Crystal & Space group & System & Method & Remark & Result \\
\hline
Fe$_3$Co$_5$B$_4$ & Amm2 & under uniaxial strain of +2% in the [010] direction & PET-OMat-S (machine-learned potential) & - & strain energy 2.755 meV atom⁻¹; axial stress under uniaxial loading (tensile positive) 4.823 GPa \\
ZrTaCN & P4/mmm & +0.8% uniaxial strain along [001] & WC & - & near-Fermi-level density of states (DOS, window half-width ≈ 0.2 eV) 0.337 states/eV per atom; avg. Fermi velocity v$_F$ 8.540 10⁵ m/s \\
Ce$_3$TaO$_6$Cl$_3$ & P6$_3$/m & ε$_{biax}$ = +2.4% in the (0001) plane, all other strains zero & DFT (PBEsol) & - & nearest-neighbor distance averaged over all atoms 2.305 Å; shortest Ce–neighbor distance in the first coordination shell 2.307 Å; longest Ce bond length in the first coordination shell 2.663 Å \\
GaAlN$_2$ & Pmc2$_1$ & - & DFT (r2SCAN) & doubtful: it includes the strain energy of another functional's geometry & energy difference ΔE with respect to the Pm ordered configuration 2.815 meV atom⁻¹ \\
Na$_2$CaOF$_2$ & P4/mmm & under uniaxial strain of -0.5% in the [001] direction & DFT (PBE) & - & average volume per atom 17 Å^3/atom \\
Li$_6$S$_2$HBr & C2 & - & PET-OMat-S+D3(BJ) (machine-learned potential) & without LO-TO splitting & ω$_{max}$(Γ) 1184 cm⁻¹ \\
In$_2$Ga$_3$P$_3$As$_2$ & Cm & -1.5% equibiaxial strain in (100) & PET-OMAD-S+D3(BJ) (machine-learned potential) & - & strain energy 4.377 meV atom⁻¹; mean biaxial stress (tension positive) -2.077 GPa \\
CO2 & C2 & -1.5% biaxial strain in the (001) plane & HSE06@PBE & - & computed band-gap energy 10.2 eV \\
Ru5Ir & P-6m2 & +1.6% uniaxial strain along [1-100] & DFT (LDA) & - & strain energy 5.694 meV atom⁻¹; axial stress under uniaxial loading (tensile positive) 8.542 GPa \\
Au$_3$Ag$_3$Sn$_2$ & Pmm2 & - & MACE-MPA-0 (machine-learned potential) & - & average volume per atom 20 Å^3/atom \\
TiSiC$_2$ & P3m1 & - & DFT (PBEsol) & doubtful & CBM effective mass 0.89 m_e \\
CoFe2 & Fmmm & -3% biaxial strain in the (001) plane, other dimensions held & MACE-MPA-0 (machine-learned potential) & - & strain energy 35.07 meV atom⁻¹; mean biaxial stress (tension positive) -16.82 GPa \\
Cu$_{12}$AlZnBi$_2$ & P-6m2 & under uniaxial strain of -2.4% in the [11-20] direction & DFT (PBEsol) & - & unit cell dimension c 8.441 Å; density 9.705 g cm⁻³; nearest-neighbor distance averaged over all atoms 2.549 Å; shortest Al–neighbor distance in the first coordination shell 2.623 Å; longest Al bond length in the first coordination shell 2.771 Å; average lateral strain 0.934 % \\
SnO$_2$ & P6$_2$22 & - & DFT (PBE) & doubtful & harmonic average of the effective mass of holes over crystal directions 6.482 m_e \\
Ta$_3$Co$_8$Al & R3m & external pressure of 10 GPa & DFT (PBE) & - & average volume per atom 12 Å^3/atom \\
InGaSeTe & P-3m1 & -1% biaxial strain in the (0001) plane & r2SCAN+rVV10 & - & strain energy 1.711 meV atom⁻¹; mean biaxial stress (tension positive) -0.873 GPa \\